{"formula": "monoclinic WO₃", "sg": "P2₁/c", "case": "r2SCAN-optimized structure", "expt.": "band gap = 2.7 eV (indirect)", "xc": "G₀W₀@r2SCAN", "computed band gap [eV]": 3.12}